Calculated properties

Q: What does GGA-PBEsol give for a neutral Ti monovacancy (VTi) in tetragonal Ge2TiZr2 [P4/mbm] (30-atom cell)?
A: The density of states within about 0.4 eV of the Fermi energy is 0.765 states/eV per atom.

Task: estimate the PBEsol+DMFT result for a (110)-oriented surface of tetragonal RuTa4 [I4/m] (5.1 Å film).
Answer: largest long-lived d-shell local moment in the paramagnetic state 0.172 Bohr magnetons, maximum short-time (τ = 0) d-shell moment 1.515 Bohr magnetons and ratio of the quasiparticle effective mass to the band mass 1.050

Q: What does HSEsol give for the (100) surface of TiIn [Pmma] (9.7 Å film)?
A: The electron work function is 4.28 eV.

Q: What does HISS give for monoclinic AgCu3Ni [Cm]?
A: The net magnetization is 0.19 μB per atom.